Q: What does PET-OMAD-S (machine-learned potential) give for cubic Ta2WRu (F-43m) (remark: without LO-TO splitting)?
A: The highest-frequency Γ mode without LO–TO splitting is 201 cm^-1.

Task: estimate the PET-MAD-S 1.6+D3(BJ) (machine-learned potential) result for Ba2PtSe (P4/mmm) (remark: without LO-TO splitting).
Answer: highest-frequency Γ mode without LO–TO splitting 136 cm^-1

Q: What does PET-OMat-S (machine-learned potential) give for rhombohedral Cd7S3SeTe3 (R3m) (remark: without LO-TO splitting)?
A: The highest-frequency Γ mode without LO–TO splitting is 270 cm^-1.

Q: What does DFT (PBEsol) give for orthorhombic RhPtAl2 (Pmmm) (remark: without LO-TO splitting)?
A: The highest-frequency Γ mode without LO–TO splitting is 395 cm^-1.

Q: What does PET-OMat-S (machine-learned potential) give for NiCuIn4 (P4/mmm) (on the lattice of NiAgIn4) (remark: without LO-TO splitting)?
A: The highest-frequency Γ mode without LO–TO splitting is 147 cm^-1.

Task: estimate the r2SCAN meta-GGA result for tetragonal perovskite SrHfO3 (remark: without LO-TO splitting).
Answer: highest-frequency Γ mode without LO–TO splitting 830 cm^-1

Q: What does DFT (PBEsol) give for CuTlSe2 (P-4m2) (remark: without LO-TO splitting)?
A: The highest-frequency Γ mode without LO–TO splitting is 191 cm^-1.

Q: What does r2SCAN meta-GGA give for Sb3GaP4 (P3m1) (remark: without LO-TO splitting)?
A: The highest-frequency Γ mode without LO–TO splitting is 420 cm^-1.

Task: estimate the rVV10 result for Ge3S5Se (Cm) (remark: without LO-TO splitting).
Answer: highest-frequency Γ mode without LO–TO splitting 350 cm^-1

Task: estimate the r2SCAN meta-GGA result for tetragonal CuAg2SnTe4 (I-42m) (remark: without LO-TO splitting).
Answer: highest-frequency Γ mode without LO–TO splitting 175 cm^-1

Task: estimate the DFT (PBEsol) result for CaMgCu (I4mm) (remark: without LO-TO splitting).
Answer: highest-frequency Γ mode without LO–TO splitting 241 cm^-1

Q: What does HSE06 hybrid DFT give for tetragonal CoSn2 (I4/mcm) ([100] axis strained uniaxially by +1.2%) (remark: without LO-TO splitting)?
A: The highest-frequency Γ mode without LO–TO splitting is 234 cm^-1.

Q: What does DFT-LDA give for CuCd2GaSe4 (I-4) (-3.6% biaxial strain in the (110) plane) (remark: without LO-TO splitting)?
A: The highest-frequency Γ mode without LO–TO splitting is 264 cm^-1.

Q: What does DFT (PBEsol) give for orthorhombic LaReSi2 (Cmcm) (remark: without LO-TO splitting)?
A: The highest-frequency Γ mode without LO–TO splitting is 404 cm^-1.

Q: What does r2SCAN meta-GGA give for MgPb2Sn2Se5 (Imm2) (remark: without LO-TO splitting)?
A: The highest-frequency Γ mode without LO–TO splitting is 212 cm^-1.

Task: estimate the rVV10 result for monoclinic Na2N2C2SO (Pm) (remark: without LO-TO splitting).
Answer: highest-frequency Γ mode without LO–TO splitting 2170 cm^-1